Computed values

We ran HSE06 on r²SCAN geometries on a Zn atom (bonded to 4 O; 2.93 Å from the defect) at interstitial H (charge -1; as H on metal; nearest metals Zn at 1.7 Å, In at 1.8 Å, Zn at 2.9 Å, In at 3.2 Å and Ga at 3.3 Å) in low-density amorphous InGaZnO4 (4.75 g/cm³) (remark: such values missed their lab check; a learned potential made the glass; usually not the lowest form at this charge) and found that its ⁶⁷Zn C_Q is 33.5 MHz.

When the etch step (*Cl)3(*O)(*OH)HfCl → the surface without it + HfCl4(g) (HfCl4 leaving; once the site has reacted with 4 HCl) on bare m-HfO2(001) surface (1.06 nm² cell) is calculated with r²SCAN+rVV10 (remark: the surface is metastable, as it has a lower form), the ZPE correction to the reaction energy toward the non-interacting products is -0.06 eV.

When vacant N site near the junction of Si2N2O with the (001) surface of Si (1.7 Å into the amorphous Si2N2O from interface 2, at a site bonded to 3 Si) is calculated with TASK (remark: one site in one model; one charge is only metastable; the same calculation in HSE06 missed its lab check), the 0/-1 trap level above the silicon valence band edge is 1.10 eV.

We ran ωB97M-V//ωB97X-D3(BJ) on the gas-phase dissociation CH2=C=O⁻ → CH2C + O⁻ (parent molecule: ketene) (remark: not checked against measurements; the ion is at best metastable) and found that its 0 K dissociation energy is 5.46 eV.

We ran RPBE on an O adatom on Ag(111) (remark: not checked against measurements) and found that its energy change on adsorbing an isolated atom on the surface (negative if bound) is -3.030 eV.

We ran BEEF-vdW on rescaled rev-vdW-DF2 geometries on a single substitutional Ga impurity in the surface plane of Ir(100) (remark: the same calculation in rev-vdW-DF2 missed its lab check on pure metals; the real surface reconstructs, unlike this one) and found that its substitution energy E_sub with GaH3 gas minus 3/2 H2 as the Ga reservoir and solid Ir as the Ir reservoir is -2.73 eV and its segregation energy relative to the equivalent site 3.8 Å below the surface (negative if this site is favored) is -1.12 eV.

We ran rev-vdW-DF2 on Ti(CH3)Cl3 adsorbed on C49 TiSi2(021) with Si termination (a < c < b setting) (remark: this method missed its lab check) and found that its adsorption energy E_ads (negative = bound) is -0.45 eV and its E_f (vs. Ti(s), CH4(g), HCl(g), H2(g)) is -3.38 eV.

When a substitutional magnesium impurity at the boron site (Mg_B) in cubic boron phosphide is calculated with DD-RSH-CAM, the nearest-neighbor Mg-P distance (charge state +1) is 2.26 Å, the Mg dopant offset from the lattice site at q = +1 is 0.16 Å, the nearest-neighbor Mg-P distance (charge state 0) is 2.25 Å, the Mg dopant offset from the lattice site at q = 0 is 0.06 Å, the nearest-neighbor Mg-P distance (charge state -1) is 2.23 Å and the Mg dopant offset from the lattice site at q = -1 is 0.02 Å.